{"compound": "FeCo3", "space_group": "No. 123", "method": "r²SCAN", "real part of the relative permittivity at 633 nm": -8.8, "imaginary part of the dielectric function at 633 nm": 23}
{"compound": "Cr2Pd6Au", "space_group": "Fmmm", "method": "r²SCAN", "average Bader volume of Cr [Å3]": 10.8, "average Bader volume of Pd [Å3]": 16.0, "average Bader volume of Au [Å3]": 17.7}
{"compound": "YAgOSe", "space_group": "No. 129", "method": "r²SCAN", "Pugh ratio (K/G)": 2.18, "P-wave velocity V_P [km/s]": 4.51, "transverse wave speed c_T [km/s]": 2.41, "mean sound velocity v_m [km/s]": 2.69, "Debye temperature T_D [K]": 304, "minimum lattice thermal conductivity [W/m-K]": 0.75}
{"compound": "C15H12ClNO2", "space_group": "No. 5", "method": "r²SCAN+rVV10", "number of electrons in occupied 2p states per N atom": 3.8, "centroid of the occupied N 2p PDOS (E_VBM = 0) [eV]": -5.48, "number of electrons in occupied 3p states per Cl atom": 5.1, "centroid of the occupied Cl 3p PDOS (E_VBM = 0) [eV]": -3.11}
{"compound": "Sr2NiRh3", "space_group": "No. 166", "method": "r²SCAN", "worst-axis resistivity scaling figure of merit ρ_0 × λ [×10⁻¹⁶ Ω m²]": 21.1, "degree of spin polarization of the current [%]": 6}
{"compound": "Li2Mg3Cl8", "space_group": "No. 12", "method": "r²SCAN", "number of electrons in occupied 3p states per Cl atom": 5.8, "centroid of the occupied Cl 3p PDOS (E_VBM = 0) [eV]": -1.43}
{"compound": "CaRu2Zn3", "space_group": "P6/mmm", "method": "r²SCAN", "DOS(E_F) [per eV per atom]": 0.35}
{"compound": "Zn2GaSiAs4", "space_group": "No. 121", "method": "r²SCAN", "DOS(E_F) [per eV per atom]": 0.36}
{"compound": "KCe(CO3)(PO4)", "space_group": "No. 4", "method": "HSE", "computed smallest valence-to-conduction band separation at the same k-point [eV]": 2.84, "computed band gap with SOC [eV]": 2.72}
{"compound": "CoPtTe4", "space_group": "No. 10", "method": "r²SCAN+rVV10", "N(E_F) with SOC [per eV per atom]": 0.25}
{"compound": "AmGeO", "space_group": "No. 166", "method": "r²SCAN", "m_e* [m_e]": 1.90}
{"compound": "TaZnGa2", "space_group": "No. 123", "method": "r²SCAN", "volume-normalized absorption cross section of a small nanosphere in water (400–700 nm) [μm²/μm³]": 17, "volume-normalized absorption cross section of a small nanosphere in water (700–1350 nm) [μm²/μm³]": 5.1}
{"compound": "La2MgPt2", "space_group": "No. 127", "method": "r²SCAN", "E_f [eV atom⁻¹]": -1.05}
{"compound": "MgV4Rh5", "space_group": "No. 123", "method": "r²SCAN", "shear modulus μ [GPa]": 90.1, "Young's modulus of elasticity [GPa]": 234, "transverse contraction ratio": 0.30, "crystallographic density D_x [g cm⁻³]": 8.88, "bulk modulus [GPa]": 197, "universal anisotropy index A^U": 0.75}
{"compound": "CoNiPd2", "space_group": "P4/mmm", "method": "r²SCAN", "EFG tensor eigenvalue V_zz for Co [×10²¹ V/m²]": 2.27, "Co quadrupolar asymmetry parameter η_Q": 0.00, "Co NQCC (absolute value) [MHz]": 23.1, "highest-frequency Co NQR line [MHz]": 4.94, "EFG tensor eigenvalue V_zz for Ni [×10²¹ V/m²]": 2.92, "Ni quadrupolar asymmetry parameter η_Q": 0.00}
{"compound": "Rb6Si10O23", "space_group": "No. 38", "method": "r²SCAN + SOC", "hole-band spin splitting [meV]": 2, "spin splitting of the conduction band [meV]": 0.00}